r²SCAN run on SrTa3Ir2PtCuSn4 [R3m] finished: ρ_calc = 11.32 g/cm^3, atomization energy per atom = 5.71 eV/atom